First-principles data

dehydrated amorphous SiO2 surface exposing strained silicon atoms and bearing 1.4 free OH groups per square nanometer, C atom (bonded to 3 H and C) of intact adsorbed MeCHO, at a coverage of 0.69/nm² | r2SCAN on r2SCAN+rVV10 geometries (remark: one small patch, and a learned potential made the glass; the surface is metastable, as it has a lower form; at best metastable, as a reacted form is lower; less sure, as electrons probably drifted into a level that the hole pulls down) | final-state Bader charge of C, including the core-hole charge: -1.18 e | increase in the adsorbate's Bader electron population with the core hole (an overestimate of the charge transfer): 0.14